First-principles data

* InP (indium monophosphide), Sn-H pair (Sn_In–H_i): DFT (r2SCAN) metastable (+2/+1) defect level above the top of the valence band 0.72 eV, metastable (+1/0) defect level above the top of the valence band 0.25 eV